Task: estimate the r2SCAN result for CaMn$_{2}$Ge$_{2}$ in I4/mmm, tetragonal (remark: metallic, and in good metals electrons carry most of the heat).
Answer: carrier thermal conductivity LσT at 300 K calculated with PBEsol 9.3 W m-1 K-1, B/G 1.39, longitudinal sound velocity 5.02 km/s, v$_{t}$ 3.04 km/s, average sound velocity 3.36 km/s, characteristic Debye temperature Θ 376 K and glass limit of κ$_{lat}$ 0.87 W m-1 K-1

Task: estimate the r2SCAN result for YCuAl in P-62m, hexagonal (remark: metallic, and in good metals electrons carry most of the heat).
Answer: Wiedemann–Franz electronic thermal conductivity at 300 K 23 W m-1 K-1, B/G 1.87, longitudinal sound velocity 5.37 km/s, v$_{t}$ 3.00 km/s, average sound velocity 3.34 km/s, characteristic Debye temperature Θ 372 K and glass limit of κ$_{lat}$ 0.89 W m-1 K-1

Q: What does r2SCAN give for Pd2AuSn2 in P3m1 (remark: metallic, and in good metals electrons carry most of the heat)?
A: The Wiedemann–Franz electronic thermal conductivity at 300 K is 25 W m-1 K-1, the B/G is 6.58, the longitudinal sound velocity is 3.53 km/s, the v$_{t}$ is 1.26 km/s, the average sound velocity is 1.43 km/s, the characteristic Debye temperature Θ is 158 K and the glass limit of κ$_{lat}$ is 0.46 W m-1 K-1.

Q: What does r2SCAN give for Pr3Cu4Sn4 in Immm (remark: metallic, and in good metals electrons carry most of the heat)?
A: The Wiedemann–Franz electronic thermal conductivity at 300 K is 28 W m-1 K-1, the B/G is 1.56, the longitudinal sound velocity is 4.39 km/s, the v$_{t}$ is 2.58 km/s, the average sound velocity is 2.86 km/s, the characteristic Debye temperature Θ is 303 K and the glass limit of κ$_{lat}$ is 0.67 W m-1 K-1.

Task: estimate the r2SCAN result for Sr2Rh2Zn3 in C2/m (remark: metallic, and in good metals electrons carry most of the heat).
Answer: Wiedemann–Franz electronic thermal conductivity at 300 K 28 W m-1 K-1, B/G 2.40, longitudinal sound velocity 3.93 km/s, v$_{t}$ 2.04 km/s, average sound velocity 2.28 km/s, characteristic Debye temperature Θ 245 K and glass limit of κ$_{lat}$ 0.58 W m-1 K-1

Q: What does r2SCAN give for Y$_{3}$Ni$_{4}$B$_{4}$C$_{3}$ in I4/mmm, tetragonal (remark: metallic, and in good metals electrons carry most of the heat)?
A: The Wiedemann–Franz electronic thermal conductivity at 300 K is 22 W m-1 K-1, the B/G is 2.01, the longitudinal sound velocity is 7.04 km/s, the v$_{t}$ is 3.85 km/s, the average sound velocity is 4.30 km/s, the characteristic Debye temperature Θ is 567 K and the glass limit of κ$_{lat}$ is 1.6 W m-1 K-1.

Q: What does r2SCAN give for Mg$_{6}$PdAg$_{2}$ in P-3m1, trigonal (remark: metallic, and in good metals electrons carry most of the heat)?
A: The Wiedemann–Franz electronic thermal conductivity at 300 K is 140 W m-1 K-1, the B/G is 2.14, the longitudinal sound velocity is 4.60 km/s, the v$_{t}$ is 2.47 km/s, the average sound velocity is 2.76 km/s, the characteristic Debye temperature Θ is 310 K and the glass limit of κ$_{lat}$ is 0.75 W m-1 K-1.

Q: What does r2SCAN give for TiAl in Pmma (remark: metallic, and in good metals electrons carry most of the heat)?
A: The Wiedemann–Franz electronic thermal conductivity at 300 K is 25 W m-1 K-1, the B/G is 2.42, the longitudinal sound velocity is 6.82 km/s, the v$_{t}$ is 3.52 km/s, the average sound velocity is 3.94 km/s, the characteristic Debye temperature Θ is 464 K and the glass limit of κ$_{lat}$ is 1.2 W m-1 K-1.

Task: estimate the r2SCAN result for Nb3Ga2 in P4/mbm (remark: metallic, and in good metals electrons carry most of the heat).
Answer: Wiedemann–Franz electronic thermal conductivity at 300 K 39 W m-1 K-1, B/G 1.68, longitudinal sound velocity 6.22 km/s, v$_{t}$ 3.59 km/s, average sound velocity 3.98 km/s, characteristic Debye temperature Θ 463 K and glass limit of κ$_{lat}$ 1.1 W m-1 K-1

Q: What does r2SCAN give for Nb6GaC4 in Cmcm (remark: metallic, and in good metals electrons carry most of the heat)?
A: The Wiedemann–Franz electronic thermal conductivity at 300 K is 13 W m-1 K-1, the B/G is 1.74, the longitudinal sound velocity is 7.34 km/s, the v$_{t}$ is 4.19 km/s, the average sound velocity is 4.65 km/s, the characteristic Debye temperature Θ is 589 K and the glass limit of κ$_{lat}$ is 1.6 W m-1 K-1.

Task: estimate the r2SCAN result for Sc3Ru2In3 in P-62m (remark: metallic, and in good metals electrons carry most of the heat).
Answer: Wiedemann–Franz electronic thermal conductivity at 300 K 16 W m-1 K-1, B/G 2.38, longitudinal sound velocity 4.67 km/s, v$_{t}$ 2.42 km/s, average sound velocity 2.71 km/s, characteristic Debye temperature Θ 299 K and glass limit of κ$_{lat}$ 0.73 W m-1 K-1

Q: What does r2SCAN give for Hf3Si in Pm-3m (remark: metallic, and in good metals electrons carry most of the heat)?
A: The carrier thermal conductivity LσT at 300 K calculated with PBEsol is 18 W m-1 K-1, the B/G is 2.01, the longitudinal sound velocity is 4.16 km/s, the v$_{t}$ is 2.27 km/s, the average sound velocity is 2.54 km/s, the characteristic Debye temperature Θ is 282 K and the glass limit of κ$_{lat}$ is 0.67 W m-1 K-1.

Q: What does r2SCAN give for Ag$_{7}$In in Fm-3m, cubic (remark: metallic, and in good metals electrons carry most of the heat)?
A: The Wiedemann–Franz electronic thermal conductivity at 300 K is 170 W m-1 K-1, the B/G is 3.35, the longitudinal sound velocity is 3.71 km/s, the v$_{t}$ is 1.71 km/s, the average sound velocity is 1.93 km/s, the characteristic Debye temperature Θ is 220 K and the glass limit of κ$_{lat}$ is 0.58 W m-1 K-1.

Task: estimate the r2SCAN result for La2Y2Sn2O in I4/mmm (remark: metallic, and in good metals electrons carry most of the heat).
Answer: Wiedemann–Franz electronic thermal conductivity at 300 K 5.1 W m-1 K-1, B/G 1.73, longitudinal sound velocity 4.48 km/s, v$_{t}$ 2.56 km/s, average sound velocity 2.84 km/s, characteristic Debye temperature Θ 282 K and glass limit of κ$_{lat}$ 0.59 W m-1 K-1

Q: What does r2SCAN give for FePd$_{5}$ in Cmmm, orthorhombic (remark: metallic, and in good metals electrons carry most of the heat)?
A: The carrier thermal conductivity LσT at 300 K calculated with PBEsol is 140 W m-1 K-1, the B/G is 2.80, the longitudinal sound velocity is 4.95 km/s, the v$_{t}$ is 2.43 km/s, the average sound velocity is 2.73 km/s, the characteristic Debye temperature Θ is 333 K and the glass limit of κ$_{lat}$ is 0.92 W m-1 K-1.

Q: What does r2SCAN give for Ba$_{2}$Ni$_{5}$Si$_{4}$ in C2/m, monoclinic (remark: metallic, and in good metals electrons carry most of the heat)?
A: The Wiedemann–Franz electronic thermal conductivity at 300 K is 11 W m-1 K-1, the B/G is 2.68, the longitudinal sound velocity is 4.42 km/s, the v$_{t}$ is 2.21 km/s, the average sound velocity is 2.48 km/s, the characteristic Debye temperature Θ is 280 K and the glass limit of κ$_{lat}$ is 0.71 W m-1 K-1.